Computed values

Compound; Space group; Case; Method; Mean NN distance [Å]; Film thickness measured between the outermost atomic centers [Å]; Smallest interatomic separation [Å]
AuCuSn₂; Pnnm; (001) surface plane, 6.5 Å thick film; DFT-PBE; 2.710; 4.457; 2.661